{"formula": "otherwise Cl-covered Ge(001)-2×1", "case": "reaction SiH3CH3(g) → SiH3* + CH3* (dissociative adsorption) at the two atoms of one dimer (bare Ge and bare Ge), 2.56 nm² cell", "xc": "HSE06-D3(BJ)//r2SCAN+rVV10", "remark": "not checked against measurements", "adsorption energy before reaction (negative if bound) [eV]": -1.04, "reaction energy (from the separated reactants to the product) [eV]": -1.92}
{"formula": "α-AlF3(01-12), 5c site", "case": "ligand transfer F* + AlCl(CH3)2 → Cl* + AlF(CH3)2, which hands Cl to a top Al atom (originally bonded to 5 F), simulation cell with a 1.92 nm² cross-section parallel to the surface", "xc": "HSE06-D3(BJ)//r2SCAN+rVV10", "remark": "not checked against measurements", "adsorption energy before reaction (negative if bound) [eV]": -2.15}
{"formula": "adsorbate-free α-MoO3(010)", "case": "ligand transfer O* + WOF4 → O-WOF3* + F*, which hands F to a top Mo atom (originally bonded to 6 O), simulation cell with a 1.29 nm² cross-section parallel to the surface", "xc": "HSE06-D3(BJ)//r2SCAN+rVV10", "remark": "not checked against measurements; the slab may be too thin", "adsorption energy before reaction (negative if bound) [eV]": -0.63, "reaction energy (from the separated reactants to the product) [eV]": 0.45, "reaction energy (from the separated reactants to the product, at the best site found) [eV]": 0.21}
{"formula": "α-cristobalite SiO2(101) with 4.9 single silanols per nm²", "case": "reaction O-Hf(C5H5)2Me* + H2O → O-Hf(C5H5)2(OH)* + CH4 (co-reactant's ligand exchange; following O-H* + HfCp2Me2 → O-Hf(C5H5)2Me* + CH4; the grafted Hf is bonded to one O of the surface), 1.63 nm² cell", "xc": "RPBE//r2SCAN+rVV10", "remark": "not checked against measurements", "adsorption energy before reaction (negative if bound) [eV]": -0.32, "reaction energy (from the separated reactants to the separated products) [eV]": -1.76, "reaction energy (from the separated reactants to the adsorbed products, before desorption) [eV]": -1.59, "desorption energy of the gaseous product [eV]": -0.17}
{"formula": "β-Si3N4(0001) with 6.0 NH2 and 6.0 NH per nm²", "case": "reaction N-H* + SiMe2(OMe)2 → N-SiMe2(OMe)* + MeOH (first ligand exchange), 1.50 nm² cell", "xc": "HSE06-D3(BJ)//r2SCAN+rVV10 with a ωB97M-V cluster correction", "remark": "not checked against measurements", "adsorption energy before reaction (negative if bound) [eV]": -0.59, "reaction energy (from the separated reactants to the separated products) [eV]": 0.00, "reaction energy (from the separated reactants to the adsorbed products, before desorption) [eV]": -0.42, "desorption energy of the gaseous product [eV]": 0.42}
{"formula": "otherwise H-terminated diamond (110) surface", "case": "reaction B(CH3)3(g) → B(CH3)2* + CH3* (dissociative adsorption) at two bonded surface atoms (bare C and bare C), cell cross-section 1.07 nm² parallel to the surface", "xc": "rev-vdW-DF2//r2SCAN+rVV10", "remark": "not checked against measurements", "adsorption energy before reaction (negative if bound) [eV]": -0.41, "reaction energy (from the separated reactants to the product) [eV]": -0.65}
{"formula": "bare CuO(111)", "case": "ligand transfer O* + Hacac → O-H* + acac*, which hands acac to a top Cu atom (originally bonded to 3 O), 1.39 nm² cell", "xc": "HSE06-D3(BJ)//r2SCAN+rVV10", "remark": "not checked against measurements; r2SCAN+rVV10 distorts this crystal's cell", "adsorption energy before reaction (negative if bound) [eV]": -1.17, "reaction energy (from the separated reactants to the product) [eV]": -1.81, "reaction energy (from the separated reactants to the product, in the surface's lowest form found) [eV]": -2.34}
{"formula": "clean InP(110) surface", "case": "reaction GeH4(g) → GeH3* + H* (dissociative adsorption; GeH3 goes to the In atom and H to the P atom) at two bonded surface atoms (bare In and bare P), cell cross-section 1.47 nm² parallel to the surface", "xc": "ωB97M-V//r2SCAN+rVV10", "remark": "not checked against measurements", "adsorption energy before reaction (negative if bound) [eV]": -0.39, "reaction energy (from the separated reactants to the product) [eV]": -0.46, "reaction energy (from the separated reactants to the product, at the best site found) [eV]": -0.90}
{"formula": "Si(111) with a single hydrogen atom chemisorbed on each first-layer silicon atom", "case": "etch step (*Si)3Si(CH3) + HCl(g) → (*Si)2SiCl(CH3) + *SiH (HCl breaking the Si-Si back bond), computational cell spanning 1.15 nm² in the surface plane", "xc": "RPBE//r2SCAN+rVV10", "remark": "not checked against measurements", "adsorption energy before reaction (negative if bound) [eV]": 0.03, "reaction energy (from the separated reactants to the product) [eV]": 0.88}
{"formula": "adsorbate-free rutile GeO2(110)", "case": "etch step SOCl2(g) → Cl (on 1 Ge) + SOCl (on 1 Ge and 1 O) (SOCl2 breaking its S-Cl bond), computational cell spanning 1.07 nm² in the surface plane", "xc": "HSE06-D3(BJ)//r2SCAN+rVV10", "remark": "not checked against measurements; sensitive to the slab's thickness", "adsorption energy before reaction (negative if bound) [eV]": -1.08, "reaction energy (from the separated reactants to the product) [eV]": -1.73}
{"formula": "LiF(100)", "case": "ligand transfer F* + AlCl(CH3)2 → Cl* + AlF(CH3)2, which hands Cl to a top Li atom (originally bonded to 5 F), simulation cell with a 1.18 nm² cross-section parallel to the surface", "xc": "RPBE//r2SCAN+rVV10", "remark": "not checked against measurements", "adsorption energy before reaction (negative if bound) [eV]": -0.46, "reaction energy (from the separated reactants to the separated products) [eV]": 0.24}
{"formula": "ZnF2(110)", "case": "ligand transfer F* + B(CH3)3 → CH3* + BF(CH3)2, which hands CH3 to a top Zn atom (originally bonded to 5 F), simulation cell with a 1.65 nm² cross-section parallel to the surface", "xc": "rev-vdW-DF2//r2SCAN+rVV10", "remark": "not checked against measurements", "adsorption energy before reaction (negative if bound) [eV]": -0.59, "reaction energy (from the separated reactants to the separated products) [eV]": 0.46, "reaction energy (from the separated reactants to the adsorbed products, before desorption) [eV]": -0.17, "desorption energy of the gaseous product [eV]": 0.63}
{"formula": "4H-SiC(11-20):H surface", "case": "reaction CH4(g) + H* → CH3* + H2(g) (exchange with a surface group; the two bonds swap partners) at a surface Si atom, calculated in a cell of 1.07 square nanometers", "xc": "RPBE//r2SCAN+rVV10", "remark": "not checked against measurements", "adsorption energy before reaction (negative if bound) [eV]": 0.07, "reaction energy (from the separated reactants to the separated products) [eV]": 0.63, "reaction energy (from the separated reactants to the adsorbed products, before desorption) [eV]": 0.65, "desorption energy of the gaseous product [eV]": -0.02}
{"formula": "clean InN(0001)-(2×2) with In adatoms", "case": "reaction HCl(g) → Cl* + H* (dissociative adsorption; Cl goes to the In adatom and H to the In rest atom) at an adatom and the nearest rest atom (bare In and bare In), cell cross-section 1.30 nm² parallel to the surface", "xc": "r2SCAN+rVV10", "remark": "not checked against measurements; the path was followed in a higher electronic state; the surface has already gained unpaired spins", "adsorption energy before reaction (negative if bound) [eV]": -0.14}
{"formula": "fluorinated α-Al2O3(0001) with 15.3×10¹⁴ F/cm²", "case": "ligand transfer F* + SiCl(CH3)3 → Cl* + SiF(CH3)3, which hands Cl to a top Al atom (originally bonded to 3 O and 3 F), simulation cell with a 1.37 nm² cross-section parallel to the surface", "xc": "r2SCAN+rVV10", "remark": "not checked against measurements", "adsorption energy before reaction (negative if bound) [eV]": -0.32, "reaction energy (from the separated reactants to the separated products, in the surface's lowest form found) [eV]": 0.75}
{"formula": "clean (-111) facet of m-ZrO2", "case": "etch step *ZrBr + HBr(g) → *ZrBr-Br + H (on 1 O), where Br is shared with Zr (HBr splitting its H-Br bond; once the site has reacted with 1 HBr), simulation cell with a 1.33 nm² cross-section parallel to the surface", "xc": "r2SCAN+rVV10", "remark": "not checked against measurements", "adsorption energy before reaction (negative if bound) [eV]": -0.73}
{"formula": "otherwise clean InSb(110)", "case": "reaction AsH3(g) + Cl* → AsH2* + HCl(g) (exchange with a surface group; the molecule's H atom bonds to the surface group's Cl atom, and the rest of the molecule stays on the surface) at a surface In atom, a neighbouring Sb bears H, 1.80 nm² cell", "xc": "RPBE//r2SCAN+rVV10", "remark": "not checked against measurements", "adsorption energy before reaction (negative if bound) [eV]": -0.08, "reaction energy (from the separated reactants to the separated products) [eV]": 0.56, "reaction energy (from the separated reactants to the adsorbed products, before desorption) [eV]": 0.60, "desorption energy of the gaseous product [eV]": -0.04}
{"formula": "clean (-111) facet of m-HfO2", "case": "etch step *HfBr + HBr(g) → *HfBr-Br + H (on 1 O), where Br is shared with Hf (HBr splitting its H-Br bond; once the site has reacted with 1 HBr), simulation cell with a 1.31 nm² cross-section parallel to the surface", "xc": "r2SCAN+rVV10", "remark": "not checked against measurements", "adsorption energy before reaction (negative if bound) [eV]": -0.78}
{"formula": "clean GaSb(110) surface", "case": "reaction Al(CH3)3(g) → Al(CH3)2* + CH3* (dissociative adsorption; Al(CH3)2 goes to the Sb atom and CH3 to the Ga atom) at two bonded surface atoms (bare Ga and bare Sb), cell cross-section 1.58 nm² parallel to the surface", "xc": "r2SCAN+rVV10", "remark": "not checked against measurements", "adsorption energy before reaction (negative if bound) [eV]": -0.84, "reaction energy (from the separated reactants to the product) [eV]": -1.07}
{"formula": "otherwise clean GaAs(110)", "case": "reaction PH3(g) + Cl* → PH2* + HCl(g) (exchange with a surface group; the molecule's H atom bonds to the surface group's Cl atom, and the rest of the molecule stays on the surface) at a surface Ga atom, a neighbouring As bears H, 1.35 nm² cell", "xc": "HSE06-D3(BJ)//r2SCAN+rVV10", "remark": "not checked against measurements", "adsorption energy before reaction (negative if bound) [eV]": -1.20, "reaction energy (from the separated reactants to the separated products) [eV]": 0.94, "reaction energy (from the separated reactants to the adsorbed products, before desorption) [eV]": 0.51, "desorption energy of the gaseous product [eV]": 0.42}
{"formula": "bare MgO(100)", "case": "ligand transfer O* + COCl2 → O-COCl* + Cl*, which hands Cl to a top Mg atom (originally bonded to 5 O), 1.41 nm² cell", "xc": "RPBE//r2SCAN+rVV10", "remark": "not checked against measurements", "adsorption energy before reaction (negative if bound) [eV]": 0.28, "reaction energy (from the separated reactants to the product) [eV]": -0.52}
{"formula": "bare Ir(111) surface", "case": "reaction SiCl4 → SiCl3* + Cl* (dissociative adsorption), cell cross-section 1.02 nm² parallel to the surface", "xc": "RPBE//r2SCAN+rVV10", "remark": "not checked against measurements", "adsorption energy before reaction (negative if bound) [eV]": 0.79, "reaction energy (from the separated reactants to the product) [eV]": -0.12, "reaction energy (from the separated reactants to the product, at the best site found) [eV]": -0.17}
{"formula": "2×1-reconstructed Ge(001), otherwise H-terminated", "case": "reaction SiHCl3(g) → SiHCl2* + Cl* (dissociative adsorption; SiHCl2 goes to the Ge atom and Cl to the Sn atom) at the two atoms of one dimer (bare Ge and bare Sn), cell cross-section 2.56 nm² parallel to the surface", "xc": "rev-vdW-DF2//r2SCAN+rVV10", "remark": "not checked against measurements", "adsorption energy before reaction (negative if bound) [eV]": -0.40, "reaction energy (from the separated reactants to the product) [eV]": -1.13}
{"formula": "H-passivated GaP(001) 2×2 surface", "case": "reaction Zn(C2H5)2(g) + H* → ZnC2H5* + C2H6(g) (exchange with a surface group; the molecule's C atom bonds to the surface group's H atom, and the rest of the molecule stays on the surface) at a surface P atom, all dimers bearing one H, surface cell of 1.18 nm²", "xc": "HSE06-D3(BJ)//r2SCAN+rVV10", "remark": "not checked against measurements", "adsorption energy before reaction (negative if bound) [eV]": -0.81, "reaction energy (from the separated reactants to the separated products) [eV]": -1.43, "reaction energy (from the separated reactants to the adsorbed products, before desorption) [eV]": -1.71, "desorption energy of the gaseous product [eV]": 0.28}